Computed values

We ran r2SCAN on r2SCAN+rVV10 geometries on one H2 molecule in amorphous InGaZnO4 (at one cell's lowest site, centred 2.04 Å from the nearest atom of the undisturbed glass, closest contact H to O 1.99 Å) (remark: not checked against measurements; a learned potential made the glass; bonds of the glass change; for the intact gas, which may also react with the glass) and found that its solution energy (relative to the free gas, negative if bound) is 0.36 eV.